compound & space group & theory & result \\
\hline
Al5 Fe6 Ti1 & #12 & r2SCAN & field gradient Vzz (Ti) 1.28 ×10²¹ V/m²; field gradient's asymmetry (Ti) 0.51; quadrupole coupling size (Ti) 7.64 MHz; highest NQR line (Ti) 1.59 MHz \\
Cu2 K1 P2 Sc1 & #164 & r2SCAN & field gradient Vzz (K) -2.67 ×10²¹ V/m²; field gradient's asymmetry (K) 0.00; quadrupole coupling size (K) 3.89 MHz; highest NQR line (K) 1.94 MHz; field gradient Vzz (Sc) 0.18 ×10²¹ V/m²; field gradient's asymmetry (Sc) 0.00 \\